DFT results

## tetragonal Sc3RhCo2 in P4/mmm, (1 1 0) slab, film thickness 8.8 Å
vdW-DF results
DOS within ~0.2 eV of EF: 0.891 states/eV per atom
spin polarisation of the electronic states near the Fermi level: -19.40 %
largest single-site spin moment (m_max): 0.453 Bohr magnetons

## Ni2AgCuIn2 in P3m1, (11-20) surface, 4.3 Å film
DFT (LDA) results
DOS within ~0.2 eV of EF: 0.702 states/eV per atom

## orthorhombic Nb8Fe in Fmmm
DFT-r2SCAN results
DOS within ~0.2 eV of EF: 0.946 states/eV per atom

## tetragonal Mg3Si2 in P4/mbm, Ge_Si defect, 1 in every 16 substituted
AM05 results
DOS within ~0.4 eV of EF: 0.292 states/eV per atom